First-principles data

r²SCAN with HSE06 band edges gives H at an interstitial site in Mg₄ZnO₅ (C2/m) (optimal growth conditions for forming the defect) a formation energy in the +1 charge state with the Fermi level at the valence band maximum of -0.78 eV. r²SCAN+SOC gives MnAl₅ (P6̄2m) an orbital moment μ_L of Mn for spins parallel to the c axis of 0.019 μ_B and an orbital moment μ_L of Mn with magnetisation parallel to [120] of 0.017 μ_B. r²SCAN+SOC gives full-Heusler Fe₂VSi an orbital moment μ_L of Fe for spins parallel to the c axis of 0.024 μ_B and an iron orbital moment m_orb for S ∥ a of 0.022 μ_B. r²SCAN predicts that Cu₂AuSi (Pmm2) has an EFG V_zz (Au) of -5.83 ×10²¹ V/m², a η of the EFG at Au of 0.53, an absolute value of the nuclear quadrupole coupling constant of gold of 77.2 MHz and a maximum gold nuclear quadrupole resonance (NQR) frequency of 40.3 MHz. HSE06 predicts that NaLi4Zn3F12 (Im-3) has a computed bandgap energy of 0.11 eV. r²SCAN gives Fe₂Rh₅Ir (I4/mmm) an EFG V_zz (Ir) of -2.34 ×10²¹ V/m², a η of the EFG at Ir of 0.64, an absolute value of the nuclear quadrupole coupling constant of iridium of 46.2 MHz and a maximum iridium nuclear quadrupole resonance (NQR) frequency of 24.6 MHz. r²SCAN gives Mg₁₄NiVO₁₆ (Pmmm) an antiferromagnetic ordering temperature of 92 K and a lowest magnon velocity of 1.4 km s⁻¹. r²SCAN predicts that the 193Ir Mössbauer spectrum of La2Ir2Ga3 (C2/m) has a ΔE_Q(Ir) of 3.54 mm/s, an EFG V_zz (Ir) of 22.6 ×10²¹ V/m² and a η of the EFG at Ir of 0.30. r²SCAN predicts that Zr₃RhPt₂ZnAl₂ (Amm2) has an EFG V_zz (Pt) of 38.1 ×10²¹ V/m² and a η of the EFG at Pt of 0.11. r²SCAN+SOC gives CB electrons in Mo₃Te₂S₄ (P3m1) (remark: The undoped crystal's own electrons and holes change the coefficient by 10 μV/K or more up to 10²⁰ per cm³ at 300 K, up to 10²⁰ at 600 K and up to 10²¹ at 900 K, and the second set's often at heavier doping and lower temperature too. Those values, of which some even have their sign reversed, hang on the overlap, and on giving electrons and holes the same relaxation time. r2SCAN can close a real gap. HSE06 gives these bands no gap) a maximum power factor divided by relaxation time at 300 K of 3.1 ×10¹⁰ W/(m K² s), a maximum power factor divided by relaxation time at 600 K of 6.5 ×10¹⁰ W/(m K² s) and a maximum power factor divided by relaxation time at 900 K of 9.3 ×10¹⁰ W/(m K² s). r²SCAN+rVV10 gives LaO (I4̄3m) a minimum La–O interatomic distance of 2.34 Å. r²SCAN+rVV10 gives CuZn(OH)₃Cl (P2₁/m) (temperature: 300 K) a median group velocity v_g of the heat carriers in the direction of maximum thermal conductivity of 2.3 km s⁻¹ and a median relaxation time of heat-carrying phonons along the highest-κ direction of 7.0 ps.